clean (110) facet of W, reaction Hf(MeCp)2Me(OMe) → C14H19HfO* + H* (by C-H scission; Hf(MeCp)2Me(OMe) = methoxo(methyl)bis(methylcyclopentadienyl)hafnium) at a full inhibitor layer of butanal (bound by butanal → C4H7O* + ½ H2; 4.0 per nm²), less one molecule per cell,, cell footprint 1.48 nm² by r²SCAN+rVV10 (remark: not checked against measurements) -> apparent barrier (transition state vs. separated reactants) 0.09 eV, activation energy E_a referenced to the adsorbed state 1.22 eV, transition-state destabilization by the inhibitor (positive if raised), inhibited minus uninhibited surface at their respective best sites 3.03 eV, reaction energy from the separated reactants to the adsorbed products -0.64 eV
(0001) facet of LaF3, reaction La* + TMEDA(g) → La(TMEDA)* (TMEDA = tetramethylethylenediamine) at a top La atom (originally bonded to 9 F), simulation cell with a 1.33 nm² cross-section parallel to the surface by RPBE//r²SCAN+rVV10 (remark: not checked against measurements) -> reaction energy ΔE for taking up the ligand 0.28 eV